* Y2Ge in Cmcm: r2SCAN+rVV10 energy of formation -0.76 eV/atom
* Ba3Y2Cu2PtO10 in C2/m: r2SCAN+U energy of formation -2.49 eV/atom
* thoreaulite (SnTa2O6): r2SCAN+rVV10 energy of formation -2.79 eV/atom
* Ba(O2)2 in C2/c: r2SCAN+rVV10 energy of formation -1.28 eV/atom
* Zn3Al2Te6 in C2: r2SCAN+rVV10 energy of formation -0.54 eV/atom
* CaCr2O(PO4)2 in Pnma: r2SCAN+U energy of formation -2.71 eV/atom
* Nd5Ir2O12 in C2/m: DFT (r2SCAN) energy of formation -2.78 eV/atom
* MoPd3 in Pmmn: DFT (r2SCAN) energy of formation -0.04 eV/atom